Computed values

FeSnS$_{3}$ (Cc, no. 9) by r2SCAN meta-GGA -> E$_{f}$ -0.43 eV atom⁻¹
TiFeGe (P$\bar{6}$2m, no. 189), non-spin-polarized by r2SCAN meta-GGA -> E$_{f}$ -0.36 eV atom⁻¹
Li$_{6}$CoAl$_{3}$ (P4mm, no. 99) by GGA-PBE -> E$_{f}$ -0.18 eV atom⁻¹
YFe$_{2}$Be$_{2}$ (I4/mmm, no. 139) by r2SCAN meta-GGA -> E$_{f}$ -0.01 eV atom⁻¹
GeSe$_{2}$ (Fdd2, no. 43) by HSEsol -> E$_{f}$ -0.31 eV atom⁻¹; vs lab value: GeSe2 (phase not stated): formation enthalpy -93.2 kJ/mol (298.15 K)
CmSbBr$_{6}$ (R3, no. 146) by r²SCAN+rVV10 -> E$_{f}$ -1.32 eV atom⁻¹
HfVMo (Imma, no. 74) by r2SCAN meta-GGA -> E$_{f}$ -0.14 eV atom⁻¹
Li$_{2}$Ag$_{7}$Al$_{3}$ (I4/mmm, no. 139) by r2SCAN meta-GGA -> E$_{f}$ -0.15 eV atom⁻¹
Na$_{3}$Sr$_{2}$TaO$_{6}$ (C2/m, no. 12) by HSE06 hybrid DFT -> E$_{f}$ -2.48 eV atom⁻¹
V$_{3}$Te (Pm$\bar{3}$n, no. 223) by GGA-PBEsol -> E$_{f}$ -0.21 eV atom⁻¹
Ag$_{2}$PtBr$_{6}$ (R$\bar{3}$, no. 148) by rev-vdW-DF2 -> E$_{f}$ -0.32 eV atom⁻¹; vs lab value: Ag2PtBr6 (phase not stated): formation enthalpy -398 kJ/mol (single crystal, 298 K)
Cs$_{2}$KAs (P4/nmm, no. 129) by r²SCAN+rVV10 -> E$_{f}$ -0.48 eV atom⁻¹